Calculated properties

[r2SCAN+rVV10] S-covered Ir(111) at a coverage of 11.8 S atoms/nm², starting from the clean surface, simulation cell with a 0.76 nm² cross-section parallel to the surface (remark: a rebuilt layer, which a real surface needn't reach): number of broken back bonds in the cell = 15